First-principles data

DFT (PBEsol) run on cubic Nb3Sb (space group #223) finished: bulk elastic modulus = 187 GPa
r2SCAN meta-GGA run on tetragonal BiScSe (space group #129), neutral Se vacancy, under selenium-rich conditions finished: formation energy E_f = 4.5 eV
r2SCAN+U run on tetragonal Mg2MoO4 (space group #91) finished: bulk elastic modulus = 151 GPa
HSE06 with spin-orbit coupling where it matters, over all directions run on Bi2Ga4O9 (space group Pbam) finished: CBM effective mass = 0.74 m0
r2SCAN+rVV10 run on tetragonal Ga2BiSb (space group #122) finished: V/N = 30 Å^3/atom
the study of a defect (r2SCAN, against HSE06's band edges) run on monoclinic Lu2Mo4O15 (space group #14), Au at an interstitial site finished: formation energy of the defect with the Fermi level at mid-gap, under growth conditions that favour it = 1.21 eV, formation energy of interstitial Au at mid-gap, referenced to elemental Au = 1.21 eV
r2SCAN meta-GGA run on orthorhombic HfCoAl2 (space group #63) finished: charge-current spin polarization Pj (majority spin positive) = 0.00 %, lowest intraband plasma frequency over all polarization directions = 2.77 eV, plasma frequency maximized over polarization directions = 4.77 eV, product of bulk resistivity and electron mean free path = 15.6 10⁻¹⁶ Ω m², ρλ figure of merit along the optimum axis = 10.9 10⁻¹⁶ Ω m², highest ρλ among the transport axes = 28.3 10⁻¹⁶ Ω m²
r2SCAN meta-GGA run on hexagonal HfMnGe (space group #189), (20-21) facet finished: surface energy σ = 1.9 J/m^2